Calculated properties

Crystal & Space group & Case & Method & Remark & Result & experiment \\
\hline
InB2N3 & #12 & - & HSEsol & - & calculated minimum vertical band gap 1.149 eV & - \\
Ru2PtAg & P3m1 & -1.5% biaxial strain in the (0001) plane & r²SCAN & - & density of states N(E) averaged over approximately EF ± 0.4 eV 0.647 states/eV per atom; direction-averaged in-plane stress σip (positive for tension) -8.250 GPa & - \\
TlI (thallium iodide) & - & sheet & r²SCAN & - & electron affinity χ 2.29 eV & - \\
SnSiGe2 & R3m & -0.8% biaxial strain in the (0001) plane & MACE-MPA-0 (machine-learned potential) & - & V/N 25.0 Å^3/atom & - \\
Al6Cu4CoRu & #10 & - & SevenNet-0 (machine-learned potential) & - & min. optical phonon freq. at Γ (imag. as negative) -59.58 1/cm & - \\
Li7Ge2 & #65 & - & PET-OMAD-S (machine-learned potential) & - & V/N 14.8 Å^3/atom & - \\
wurtzite cadmium sulfide & - & - & GGA-PBEsol & - & calculated E_gap 0.96 eV & band gap 2.4 eV (greenockite) \\
TiSiO4 (titanium orthosilicate) & #5 & biaxial ε∥ = -1%, (001) plane & GGA-PBEsol & - & strain energy Es 0.793 meV per atom; direction-averaged in-plane stress σip (positive for tension) -0.472 GPa & - \\
WCdPb2O6 & #44 & - & HSE06@PBE & - & calculated E_gap 4.47 eV & - \\
Zn4MgCaAs4 & #10 & biaxial ε∥ = -3.6%, (001) plane & GGA-PBEsol & - & min. optical phonon freq. at Γ (imag. as negative) 69.10 1/cm & - \\
Ni (nickel) & - & FM state & LDA & - & density of states N(E) averaged over approximately EF ± 0.4 eV 1.616 states/eV per atom; spin polarization near the Fermi level -64.89 %; largest atomic spin magnetic moment 0.674 μB & Ni (fcc, Fm-3m): ordered moment 0.6 μB (for Ni, 0 K, neutron diffraction) \\
Rh2O3 & R-3c & - & revTPSS & - & hole conductivity effective mass (directional harmonic mean) 2.491 m_e & - \\
InGa5N6 & #156 & - & r²SCAN & - & calculated minimum vertical band gap 1.026 eV & - \\
rutile titanium dioxide & - & biaxial ε∥ = -1.5%, (001) plane & GW (G₀W₀@PBE) & - & calculated minimum vertical band gap 3.283 eV & unstrained TiO2 (rutile, P42/mnm): smallest direct gap 3.2 eV \\
BaTiO3 & Amm2 & +1.2% biaxial strain in the (100) plane & SevenNet-l3i5 (machine-learned potential) & - & min. optical phonon freq. at Γ (imag. as negative) 137.4 1/cm & - \\
ordered In0.5Ga0.5Se0.75Te0.25 & #156 & - & LDA & - & V/N 27.6 Å^3/atom & - \\
Ni3Co3Mn2 & #99 & - & SevenNet-0 (machine-learned potential) & without LO-TO splitting & top zone-centre optical mode 228 1/cm & - \\
Au2AgSn & P-6m2 & -0.8% biaxial strain in the (0001) plane & SevenNet-l3i5 (machine-learned potential) & - & strain energy Es 0.782 meV per atom; direction-averaged in-plane stress σip (positive for tension) -0.683 GPa & - \\
LaAu3SiAl & #10 & uniaxial [100] strain of -4.5% & optB88-vdW & - & density of states N(E) averaged over approximately EF ± 0.2 eV 0.384 states/eV per atom; strain energy Es 15.28 meV per atom; uniaxial stress (tension positive) -5.602 GPa & - \\
TiNb & #65 & using the NbMn cell parameters & GGA-PBEsol & - & density of states N(E) averaged over approximately EF ± 0.2 eV 1.299 states/eV per atom; average band velocity magnitude at EF 4.430 10⁵ m/s & - \\
Ge3Hf3N8 & #146 & - & GGA-PBE & - & density ρ 7.536 g/cc; average nearest-neighbor distance ⟨dNN⟩ 1.909 angstrom; a 10.12 angstrom; unit-cell parameter c 6.447 angstrom; average of the 4 shortest interatomic distances from the Hf site 2.036 angstrom & - \\
VTiPb2O6 & #123 & - & GGA-PBE & - & density of states N(E) averaged over approximately EF ± 0.2 eV 0.215 states/eV per atom; spin polarization near the Fermi level 88.58 %; largest atomic spin magnetic moment 0.924 μB & - \\
ordered Ge0.75Si0.25O2 & #148 & biaxial ε∥ = +2.4%, (0001) plane & GGA-PBEsol & - & min. optical phonon freq. at Γ (imag. as negative) 175.8 1/cm & - \\
ordered LiTa0.5Nb0.5O3 & #148 & - & revPBE & - & calculated E_gap 2.93 eV & - \\
ordered CuTa0.5Nb0.5O3 & #148 & - & GGA-PBEsol & - & density ρ 7.548 g/cc; average nearest-neighbor distance ⟨dNN⟩ 1.971 angstrom; a 5.158 angstrom; unit-cell parameter c 14.23 angstrom; average of the 6 shortest interatomic distances from the Cu site 2.415 angstrom & - \\
ScBi2FeO6 & R3 & +1% biaxial strain in the (0001) plane & CHGNet 0.3.0 (machine-learned potential) & - & V/N 13.6 Å^3/atom & - \\
GaBP2 & #115 & - & revPBE & - & compression modulus 100 GPa & - \\
PbHg5S6 & Pm & - & GGA-PBE & - & electron effective mass 0.22 m_e & - \\
CrNaTeS4 & #10 & - & GGA-PBE & - & V/N 23.9 Å^3/atom & - \\
Cu2NF & #115 & - & r2SCAN+D3(BJ) & doubtful: it includes the strain energy of another functional's geometry & formation energy per atom -0.25 eV/atom & - \\
SnCdO2 & #99 & 3 GPa & r2SCAN+D3(BJ) & without LO-TO splitting & top zone-centre optical mode 506 1/cm & - \\
CrBaO3 & #221 & using the BaMoO3 cell parameters & HSE & - & calculated E_gap 0.00 eV & - \\